G0W0@ωB97X-D3(BJ)//ωB97X-D3(BJ) run on gaseous Sn(SiH3)4, name: tetrakis(silyl)tin (remark: not checked against measurements) finished: binding energy of occupied level 2, counted from the highest, with levels of like energy grouped = 12.6 eV, binding energy of occupied level 3, counted from the highest, with levels of like energy grouped = 12.8 eV, binding energy of occupied level 4, counted from the highest, with levels of like energy grouped = 14.6 eV, binding energy of occupied level 5, counted from the highest, with levels of like energy grouped = 17.8 eV, binding energy of occupied level 6, counted from the highest, with levels of like energy grouped = 18.6 eV
G0W0@ωB97X-D3(BJ)//ωB97X-D3(BJ) run on gaseous SbCl3(OH2), name: aquatrichloroantimony (remark: not checked against measurements) finished: binding energy of occupied level 2, counted from the highest, with levels of like energy grouped = 11.4 eV, binding energy of occupied level 3, counted from the highest, with levels of like energy grouped = 11.7 eV, binding energy of occupied level 4, counted from the highest, with levels of like energy grouped = 12.2 eV, binding energy of occupied level 5, counted from the highest, with levels of like energy grouped = 12.3 eV, binding energy of occupied level 6, counted from the highest, with levels of like energy grouped = 12.7 eV, binding energy of occupied level 7, counted from the highest, with levels of like energy grouped = 13.3 eV